Mg3Pt2Si4 (C2/m) was studied in r2SCAN meta-GGA, where its calculated band gap equals 0.0 eV.

Pd12Au6Sb (R-3) was studied in r2SCAN meta-GGA, where its mean Bader charge on palladium atoms equals -0.01 e, its mean Bader charge on gold atoms equals -0.11 e and its mean Bader charge on antimony atoms equals 0.74 e.

Within r²SCAN+U, ZnCrO(PO4) (C2/c) is found to have a pressure derivative of the band gap of 26.8 meV/GPa, a calculated band gap volume deformation potential of -3.64 eV, a calculated V(∂E_g^dir/∂V) of -3.69 eV, a volume dependence of the magnetic moment, ∂ln m/∂ln V of 0.17 and a bulk modulus of 136 GPa.

Within r2SCAN meta-GGA, the 99Ru Mössbauer resonance in AgRuF6 (F-43m) is found to have a Ru Mössbauer isomer shift with respect to ruthenium metal of 0.09 mm/s, a nuclear quadrupole coupling constant of ruthenium of -0.01 mm/s, a main component V_zz of the EFG tensor at Ru of -0.094 ×10²¹ V/m² and an electric field gradient asymmetry η at the ruthenium nucleus of 0.00.

Within r2SCAN meta-GGA, La2Pt4Sn3Sb (P-4m2) is found to have a Fermi-level density of states of 0.52 per eV per atom.

Within r2SCAN meta-GGA, CsWAsO6 (Ima2) is found to have an arsenic 4p occupation number per atom of 1.1, a barycentre of the filled part of the As 4p band referenced to the valence band edge E_v of -6.00 eV, an oxygen 2p occupation number per atom of 4.9 and a barycentre of the filled part of the O 2p band referenced to the valence band edge E_v of -2.71 eV.

Within r2SCAN meta-GGA, SrPt5Si3 (Cmcm) is found to have an interband contribution to ε_2 at 0.5 eV of 48, an interband contribution to ε_2 at 0.75 eV of 33, an interband contribution to ε_2 at 1 eV of 27, an interband contribution to ε_2 at 1.25 eV of 22, an interband contribution to ε_2 at 1.5 eV of 21 and an interband contribution to ε_2 at 2 eV of 19.

SrCa2ZnSe4 (Cmcm) was studied in r²SCAN+rVV10, where its enthalpy of formation equals -1.9 eV atom⁻¹.

AgTlAt2 (I4/mcm) was studied in r²SCAN+rVV10, where its silver 4d occupation number per atom equals 9.9, its barycentre of the filled part of the Ag 4d band referenced to the valence band edge E_v equals -3.06 eV, its thallium 6s occupation number per atom equals 1.9, its barycentre of the filled part of the Tl 6s band referenced to the valence band edge E_v equals -4.70 eV, its thallium 6p occupation number per atom equals 1.0 and its barycentre of the filled part of the Tl 6p band referenced to the valence band edge E_v equals -3.70 eV.

NbNi4Pd (F-43m) was studied in r2SCAN meta-GGA, where its niobium 4d occupation number per atom equals 4.3, its centroid of the occupied Nb 4d PDOS (E_F = 0) equals -2.93 eV, its nickel 3d occupation number per atom equals 8.8, its centroid of the occupied Ni 3d PDOS (E_F = 0) equals -2.11 eV, its palladium 4d occupation number per atom equals 9.3 and its centroid of the occupied Pd 4d PDOS (E_F = 0) equals -3.28 eV.

Within r2SCAN meta-GGA, Ni4Zn8In (I4/mmm) is found to have a worst-axis resistivity scaling figure of merit ρ_0 × λ of 16.5 ×10⁻¹⁶ Ω m².

PtPS (Pbcn) was studied in r²SCAN+rVV10, where its CB effective mass m_n* within the layers equals 0.83 m_e, its m_e* (DOS) equals 4.9 m_e, its effective density of states for electrons at room temperature equals 2.7e+20 cm^-3, its energy separation to the next conduction band equals 0.00 eV, its valence-band hole effective mass equals 1.5 m_e and its in-plane hole effective mass equals 1.9 m_e.

RbBaAlH6 (F-43m) was studied in HSE06 hybrid DFT, where its calculated smallest direct band-gap energy E_g,dir equals 4.19 eV and its calculated band-gap energy (incl. SOC) equals 3.94 eV.

Within r2SCAN meta-GGA, ScHf2Pd9 (P4/mmm) is found to have a L* (CIELAB colour) of 82, a colour parameter a* of -1, a b* (CIELAB color) of -5 and a CIE 1976 a,b chroma of 5.

CaNi3ZnAl (P2/m) was studied in r2SCAN meta-GGA, where its interband contribution to ε_2 at 3 eV equals 9.4 and its interband contribution to ε_2 at 5 eV equals 4.4.

Within r²SCAN+rVV10, C12H2AgCl2N4 (P2/c) is found to have an interband contribution to ε_2 at 0.5 eV of 0.00, an interband contribution to ε_2 at 0.75 eV of 0.13, an interband contribution to ε_2 at 1 eV of 5.4, an interband contribution to ε_2 at 1.25 eV of 13, an interband contribution to ε_2 at 1.5 eV of 2.7 and an interband contribution to ε_2 at 2 eV of 0.56.